First-principles data

When Sr<sub>3</sub>SbN [P6<sub>3</sub>/mmc] is calculated with r2SCAN meta-GGA, the cell volume per atom is 28.7 Å^3/atom. We ran AFQMC on cohesion (against r2SCAN+rVV10) on In<sub>2</sub>AlAsSe<sub>3</sub> [Cm] and found that its ΔE<sub>coh</sub> (AFQMC − DFT) is -0.07 eV/atom. We ran r2SCAN+DMFT on the frontier bands at 600 K, paramagnetic on SrV2O5 [Pmmn] and found that its calculated paramagnetic-state energy gap from dynamical mean-field theory applied to the frontier bands is 1.86 eV and its lasting local magnetic moment from dynamical mean-field theory for the frontier bands is 1 Bohr magnetons. When CaZr(BO<sub>3</sub>)<sub>2</sub> [R-3] is calculated with r2SCAN meta-GGA, the shear modulus G is 59 GPa and the elastic modulus is 152 GPa.